First-principles data

ZnSc2Zr intermetallic (P4/mmm) | GGA-PBEsol | elastic-constant Debye temperature TD 354.3 K
Ni4AgIn intermetallic (Cmmm) | HSE06 | elastic-constant Debye temperature TD 320.7 K
rubidium gold bromide (Rb2AuBr) (Cmcm) | GGA-PBEsol | elastic-constant Debye temperature TD 118.9 K
sodium tetrachloromercurate (Cmmm) | PET-OMAD-S+D3(BJ) (machine-learned potential) | elastic-constant Debye temperature TD 189.2 K